First-principles data

formula & symmetry & functional & result \\
\hline
SrNiZnGe2 & I-4m2 & r²SCAN & electrons per atom (filled shells, Ge 4p) 3.6; band centre from the Fermi level (filled shells, Ge 4p) -2.92 eV \\
monoclinic FeNbTe3 & P2_1/m & r²SCAN+rVV10 & electrons per atom (filled shells, Te 5p) 4.3; band centre from the valence band top (filled shells, Te 5p) -2.99 eV \\
CaYSi3 & Cmcm & r²SCAN & electrons per atom (filled shells, Y 4d) 2.3; band centre from the Fermi level (filled shells, Y 4d) -2.73 eV; electrons per atom (filled shells, Si 3p) 3.1; band centre from the Fermi level (filled shells, Si 3p) -3.95 eV \\
Hf3Mn4Si4 & Immm & r²SCAN & electrons per atom (filled shells, Hf 5d) 3.2; band centre from the Fermi level (filled shells, Hf 5d) -2.66 eV; electrons per atom (filled shells, Mn 3d) 5.8; band centre from the Fermi level (filled shells, Mn 3d) -2.58 eV; electrons per atom (filled shells, Si 3p) 3.2; band centre from the Fermi level (filled shells, Si 3p) -3.64 eV \\